Within rev-vdW-DF2, the elementary step COH* → OH* + C* on the silicon-terminated (011) surface of PtSi (indexed with b < a < c) (remark: this method missed its lab check; the surface itself rearranges) is found to have an Ea from the adsorbed reactant of 1.45 eV. Within r²SCAN+rVV10, vacancy-compensated Mg-doped Hf0.5Zr0.5O2 (monoclinic, P21/c) with 3.12% Mg on cation sites and 1.56% vacancies on O sites (in-plane lattice fixed to the polar phase's (111) plane at -1% biaxial strain, most stable orientation of this phase, one Zr16Hf15MgO63 special quasirandom structure) (remark: the monoclinic phase is strongly distorted) is found to have an effective coordination number of oxygen of 3.2 and an average length of bonds to O of 2.123 angstrom.